With r2SCAN, we obtain for Rb3Cd2Cl7 [I4/mmm] a cell volume per atom of 30.1 A^3/atom.
Calculations on a Li atom occupying a Pd lattice site (Li_Pd) in Sr2Pd [I4/mmm, No. 139] (substitution level 1/9) with PBEsol yield a DOS within ~0.4 eV of E_F of 0.719 states/eV per atom.
Calculations on Mn2Ni12AlCd [I4/mmm] with PBEsol+DMFT yield a maximum PM-phase persistent d-shell moment of 3.410 μB and a largest unscreened (instantaneous) d-shell local moment of 3.604 μB.
With vdW-DF3-opt1, we obtain for a (001) thin film of Cu3Sn (thickness ≈ 10 Å, In substituted for the outermost Sn) a DOS within ~0.2 eV of E_F of 0.335 states/eV per atom.